DFT results

crystal, space group, case, method, remark, surface formation energy [J m-2]
fluorite-type manganese difluoride, -, (110) facet, r2SCAN+U, perhaps lowered by a distortion, 0.62
pyrite-type palladium pernitride, Pa-3, (100) facet, r²SCAN, -, 0.46
perovskite yttrium scandate, -, (112) facet, r²SCAN, -, 1.35
trigonal Ti3NbIn2N2, P3m1, (10-12) facet, r²SCAN, -, 1.70
brownmillerite Sr2In2O5, -, (010) facet, r²SCAN, -, 1.13
cubic Ti2MnRh, Fm-3m, "(211) facet, no spin", r²SCAN, -, 2.91
rhombohedral AgGa(SeO4)2, R-3, (11-26) facet, r2SCAN+rVV10, perhaps lowered by a distortion, 0.57
orthorhombic Mn2CoAl2B2, Cmmm, (111) facet, r²SCAN, -, 2.12
tetragonal Mn3Fe4, I4/mmm, (107) facet, r²SCAN, -, 2.21
Ti4Zn2O, Fd-3m, (211) surface, r²SCAN, -, 1.95
rhombohedral InSbSe2, R-3m, (01-18) facet, r2SCAN+rVV10, perhaps lowered by a distortion, 0.33
rhombohedral Sc3Ni8Ag, R3m, (11-26) facet, r²SCAN, -, 2.06
tetragonal Zn2GeSiP4, I-4, (211) facet, r2SCAN+rVV10, -, 1.18
stannite Cu2BeSnSe4, I-42m, (111) surface, r²SCAN, -, 0.44
tetragonal KAg4F5, I4/m, (001) facet, r2SCAN+rVV10, -, 0.38
hexagonal TlSc4S3, P6_3/mmc, (20-23) facet, r²SCAN, -, 1.08
tetragonal Ba4OF6, P4_2/nmc, (201) facet, r²SCAN, -, 0.37
Th3B2C3, P2/m, (11-1) surface, r²SCAN, -, 1.30
spinel cadmium aluminate, -, (311) facet, r²SCAN, may be polar, 1.47
Ti2Mn3Ge, P63/mmc, (10-10) surface, r²SCAN, -, 1.85
orthorhombic CaRu2Ga3, Cmcm, (100) facet, r²SCAN, -, 1.19
Ga4SnSb2Se, I-42m, (100) surface, r2SCAN+rVV10, -, 0.69
triclinic PdSe2I6, P-1, (1-11) facet, r2SCAN+rVV10, -, 0.18
C40 niobium digermanide, -, (11-20) facet, r²SCAN, -, 1.62
wurtzite-derived beryllium silicon nitride, -, (210) facet, r2SCAN+rVV10, -, 2.94
trigonal Fe5Si, P-3m1, (10-14) facet, r²SCAN, -, 2.51
rhombohedral Cd4ZnTe5, R3m, (11-20) facet, r2SCAN+rVV10, -, 0.36
cubic NiAu7, Fm-3m, "(331) facet, no spin", r²SCAN, -, 1.08
triclinic Pd2Ag5Au2, P-1, (-211) facet, r²SCAN, -, 1.03
RbCu4S3, P4/mmm, (101) surface, r²SCAN, -, 0.33
MoMnP, Pnma, (210) surface, r²SCAN, -, 1.53
PdAs2, Pa-3, (210) surface, r2SCAN+rVV10, -, 1.35